Simulation summary

## HfO2(-111) (monoclinic, clean surface), P atom (in Cl2P; bonded to 2 Cl, and to O of the surface) of reacted PCl3 (split into Cl2P (on Hf and O) and Cl (on Hf)), areal coverage of 0.76 per square nanometer
r2SCAN ΔSCF on r2SCAN+rVV10 geometries results
remark: not checked against measurements; other products may be lower
P 2p3/2 CLS relative to P coordinated to 3 Cl in an isolated PCl3 molecule: -1.28 eV
P 2p3/2 XPS shift due to initial-state effects, relative to P with 3 bonded Cl neighbors in PCl3 vapor: 0.11 eV
final-state relaxation contribution to the P 2p3/2 chemical shift from phosphorus bonded to 3 chlorine atoms in the free PCl3 molecule: -1.39 eV

## bare Ge(100), with buckled dimers (p(2×2)), P atom (in Cl2P; bonded to 2 Cl, and to Ge of the surface) of reacted PCl3 (split into Cl2P (on Ge) and Cl (on Ge)), coverage 0.78 per nm²
r2SCAN ΔSCF on r2SCAN+rVV10 geometries results
remark: not checked against measurements; other products may be lower; less sure, as electrons probably drifted into a level that the hole pulls down
P 2p3/2 CLS relative to P coordinated to 3 Cl in an isolated PCl3 molecule: -3.77 eV
final-state relaxation contribution to the P 2p3/2 chemical shift from phosphorus bonded to 3 chlorine atoms in the free PCl3 molecule: -2.71 eV